Calculated properties

According to LDA, Zr2Ti2Ru (R-3m) has a DOS within ~0.2 eV of EF of 0.831 states/eV per atom.
According to HSE06, β-ZrSi (Cmcm) has a DOS within ~0.2 eV of EF of 0.212 states/eV per atom.
According to LDA, Au2CuIn (I4/mmm) has a DOS within ~0.2 eV of EF of 0.282 states/eV per atom and an average Fermi velocity of 13.13 10⁵ m/s.
According to PBEsol, LiAs3 (C2/m) has a DOS within ~0.2 eV of EF of 0.352 states/eV per atom and an average Fermi velocity of 6.962 10⁵ m/s.
According to WC, MnAu5 (Cmmm) (on the lattice of MnPd5) has a DOS within ~0.2 eV of EF of 0.398 states/eV per atom, a near-EF spin polarization of -24.99 % and a maximum local spin moment of 3.853 Bohr magnetons.
At the revTPSS level, Hf2Ta2CN3 (P4mm) (on the lattice of Hf2Zr2CN3) shows a DOS within ~0.2 eV of EF of 0.347 states/eV per atom.
According to HSE06, Mg3Cu2In (P4/mmm) (on the lattice of Mg3Pd2In) has a DOS within ~0.2 eV of EF of 0.266 states/eV per atom.
According to PBEsol+SOC, CrSnO2 (P63/mmc) (+1.5% biaxial strain in the (11-20) plane) (remark: doubtful: the average over energy may be far from the value at the Fermi level itself, and can even change the other way) has a DOS within ~0.2 eV of EF of 0.150 states/eV per atom.